First-principles data

## a-SiO$_{2}$ with a surface OH coverage of 4.1 per nm², reaction Ru(dmbd)(CO)3 → Ru(dmbd)(CO)2* + CO (Ru(dmbd)(CO)3 = tricarbonyl(2,3-dimethylbutadiene)ruthenium) at a full inhibitor layer of butylphosphonic acid (bound by BuPO3H2 + OH* → PC4H10O3* + H2O; 3.4 per nm²), less one molecule per cell,, cell footprint 1.45 nm²
rev-vdW-DF2//r2SCAN+rVV10 results
remark: not checked against measurements; from a constrained structure, not a true saddle; one patch of a glass that a learned potential made; the constraint may raise the top; the slab has a lower form; the true top may be higher
ΔE‡ relative to the separated reactants: 2.41 eV
transition-state energy relative to the adsorbed state: 3.13 eV